First-principles data

MoO3 in P6/mmm was studied in r2SCAN shifted to the HSE06 gap, where its refractive index at 589 nm (across c) equals 3.78 and its refractive index at 589 nm (along c) equals 4.46. Measurements on MoO3 (Pnma) find a refractive index of 2.3.